{"formula": "beta-N4Si3", "case": "Si-site Os, charge +1, spin 1/2, about Cs symmetry, nucleus: Os with 4 N at 1.84 to 1.96 Å, part of the defect and with the most spin", "xc": "PBEsol on HSE06 geometries", "remark": "transition-metal guests' couplings missed their lab check; much of the isotropic part may be the PAW potential's error; the PAW potential made test molecules' isotropic parts too large; the orbital term is left out, and may be large; the isotropic part lacks core polarization", "isotropic ¹⁸⁹Os hyperfine coupling a [MHz]": -164}
{"formula": "rutile O2Ti", "case": "Ti-site Os, charge 0, spin 1, about D2h symmetry, nucleus: Os with 6 O at 1.95 to 2.01 Å, part of the defect and with the most spin", "xc": "DFT-HSE06", "remark": "transition-metal guests' couplings missed their lab check; much of the isotropic part may be the PAW potential's error; the PAW potential made test molecules' isotropic parts too large; the orbital term is left out, and may be large; the isotropic part lacks core polarization; in a test radical the isotropic part was over 25% off the all-electron value", "isotropic ¹⁸⁹Os hyperfine coupling a [MHz]": -351}